DFT results

At the RPBE level, red lead (Pb3O4) shows a lattice constant a of 9.232 angstrom and a lattice parameter c of 6.848 angstrom. In experiments on it, a = 8.811, c = 6.563 Å (minium, tetragonal, 298 K, neutron powder diffraction).
At the r²SCAN level, tetragonal cerium copper silicide CeCu2Si2 (space group #139) shows a formation enthalpy of -0.61 eV per atom.